Q: What does PBEsol give for tetragonal lutetium nickel oxide (Lu₃Ni₂O₆) in I4/mmm?
A: The atomic volume is 11.2 A^3/atom.

Q: What does PBEsol give for LaScIn4 in P6/mmm?
A: The polycrystalline Poisson's ratio ν (Hill average) is 0.275, the longitudinal acoustic velocity (polycrystalline average) is 3.880 km/s, the transverse sound velocity v_t of the polycrystalline aggregate is 2.160 km/s and the Debye temperature from elastic wave velocities is 245.9 K.

Task: estimate the DD-r²SCANH+SOC result for scheelite-type HfGeO₄.
Answer: theoretical E_g^dir 7.380 eV

Task: estimate the PBEsol result for monoclinic Sc₆Bi₂SbS₃ in C2/m (remark: without LO-TO splitting).
Answer: highest Γ-point phonon frequency 314 1/cm

Q: What does TPSS give for trigonal ZrMoSe₃Te in P3m1 (-0.5% (0001) biaxial strain)?
A: The density of states within about 0.2 eV of the Fermi energy is 0.416 states/eV per atom.

Q: What does SCAN give for tetragonal intermetallic MgZnGa in I4mm?
A: The density of states within about 0.2 eV of the Fermi energy is 0.313 states/eV per atom and the mean Fermi velocity ⟨v_F⟩ is 13.28 10⁵ m/s.

Task: estimate the PBEsol result for orthorhombic intermetallic HfV₂Al₃In in Fmm2.
Answer: longitudinal acoustic velocity (polycrystalline average) 5.914 km/s, transverse sound velocity v_t of the polycrystalline aggregate 3.456 km/s and Debye temperature from elastic wave velocities 451.1 K

Q: What does r2SCAN give for trigonal Sn₂Si₃C₄Ge in P3m1 (+1% axial strain along [112̄0] at fixed cross-section)?
A: The lowest zone-centre optic mode frequency (negative when imaginary) is 73.20 1/cm.

Task: estimate the PBEsol+DMFT result for monoclinic calcium cobalt carbide (Ca₃CoC₄) in C2/m.
Answer: maximum long-time d-shell magnetic moment in the paramagnetic phase 0.417 μ_B, largest instantaneous d-shell moment m_inst 1.373 μ_B and mass enhancement m*/m 1.763

Q: What does optPBE-vdW give for Mg3ZnNi2In3 in P-62m?
A: The atomic volume is 18.3 A^3/atom.

Task: estimate the MS-PBEl result for hexagonal intermetallic Mg₂ZnAl in P6₃/mmc.
Answer: density of states within about 0.2 eV of the Fermi energy 0.351 states/eV per atom

Task: estimate the PBEsol result for CaScPt2Ga2 in P-3m1.
Answer: K_0 85 GPa

Task: estimate the WC result for monoclinic Ag₂Ga₂SeSTe₂ in C2.
Answer: effective mass of electrons 0.08 m_e

Task: estimate the PBEsol result for trigonal potassium lithium beryllium arsenide (KLiBe₂As₂) in P3̄m1.
Answer: Debye temperature from elastic wave velocities 388.8 K

Task: estimate the M11-L result for V3Ru in Fm-3m.
Answer: density of states within about 0.2 eV of the Fermi energy 0.615 states/eV per atom and mean Fermi velocity ⟨v_F⟩ 4.182 10⁵ m/s

Task: estimate the Stillinger-Weber (force field) result for rhombohedral Cd₇S₂Se₂Te₃ in R3m (cell parameters taken from Hg₇S₂Se₂Te₃).
Answer: lowest zone-centre optic mode frequency (negative when imaginary) 26.21 1/cm

Q: What does PET-MAD-S 1.6 (machine-learned potential) give for monoclinic LaHS₂ in P2₁/m (under uniaxial strain of -3% in the [100] direction)?
A: The lowest zone-centre optic mode frequency (negative when imaginary) is 40.17 1/cm.

Task: estimate the r2SCAN result for tetragonal intermetallic Sc₅Co₄Ni in P4/mmm (under uniaxial strain of +1.6% in the [100] direction).
Answer: D_calc 5.509 g/cc, average nearest-neighbor distance ⟨d_NN⟩ 2.714 Å, shortest bond length from Co to its first coordination sphere 2.694 Å, distance from cobalt to the furthest atom in its first coordination sphere 2.757 Å and mean ε_trans -0.346 %

Task: estimate the r²SCAN+D3(BJ)-ATM result for monoclinic lithium gallium rhodium oxide (Li₂GaRhO₄) in P2/m (cell parameters taken from Li₂InRhO₄).
Answer: ε_∞ (isotropic average) 4.775 and n_avg (long-wavelength limit, mean over directions) 2.185

Task: estimate the r2SCAN result for monoclinic cesium rubidium lithium antimonide (CsRbLiSb) in P2₁/m.
Answer: ⟨d_NN⟩ (Li site, 2-fold coordination) 2.678 Å

Q: What does PBEsol give for KMoCl6 in R-3?
A: The K_0 is 10 GPa.

Task: estimate the r²SCAN+rVV10 result for MgZn4S2Se3 in R3m.
Answer: formation energy per atom -1.03 eV/atom

Task: estimate the r2SCAN result for InAlP2 in R3m (+1% biaxial strain in the (11-20) plane) (remark: without LO-TO splitting).
Answer: highest Γ-point phonon frequency 437 1/cm

Q: What does LDA give for TiTa2Sb in Ama2 (remark: doubtful: the average over energy may be far from the value at the Fermi level itself, and can even change the other way)?
A: The density of states within about 0.2 eV of the Fermi energy is 1.093 states/eV per atom.